Crystal, Symmetry, Case, Theory, Result
Sc4CS3, C2/m, -, r2SCAN meta-GGA, net moment 0.00 μB/atom
TiTa2O7, Imma, -, r2SCAN+rVV10, net moment 0.00 μB/atom
Ru2VO6, P21/c, -, r2SCAN+U, density 6.24 g/cm³
Mn2TiGa, Fm-3m, "double counting: fixed, bands: pbesol, kelvin: 600", PBEsol+DMFT at 600 K with a fixed double counting, "magnetic ions' share of the states at the poorer edge of the gap by DMFT, taken as 0 if there is no gap or a wide band sets it 0.00 %"
IrWSe5, P-1, -, r2SCAN+rVV10, density 8.55 g/cm³; energy above competing phases 60 meV/atom; cohesive energy 4.61 eV/atom; states at Fermi level 0.19 per eV per atom
CaAgF4, I4/mcm, -, HSE06 hybrid DFT, largest atomic moment 0.63 μB; magnetisation 0.00 T; lead of parallel spins over the best other order -2 meV per magnetic atom
Sr4CoFeN4, P21/m, -, r2SCAN meta-GGA, density 4.71 g/cm³; energy above competing phases 39 meV/atom; cohesive energy 4.28 eV/atom; states at Fermi level 0.08 per eV per atom
CuIrO4, P21/c, -, r2SCAN meta-GGA, volume 10.2 Å³/atom
CuMg2O3, Immm, -, "r2SCAN+U, by a search for non-collinear orders", net moment with spins free to turn 0.00 μB per formula unit
Ba2SnF8, C2/m, -, r2SCAN meta-GGA, mean voltage with Li down to 1.5 V 2.78 V; capacity for Li down to 1.5 V 197 mAh/g; change of volume with Li down to 1.5 V -4 %
La11V12O36, P1, -, r2SCAN+U, bulk modulus 176 GPa
TmCrGe, P-6, -, r2SCAN meta-GGA, density 8.34 g/cm³; energy above competing phases -8 meV/atom; states at Fermi level 0.12 per eV per atom
Nb3V2N6, P63/mcm, -, DFT (PBEsol), energy of formation -1.18 eV/atom
Sn3Si3Bi, P3m1, -, r2SCAN meta-GGA, net moment 0.00 μB/atom
YMgZrN3, C2/m, -, r2SCAN meta-GGA, volume 12.6 Å³/atom
Mg11CoMo12O48, C2, -, r2SCAN+U, shear modulus 4 GPa; Young's modulus 12 GPa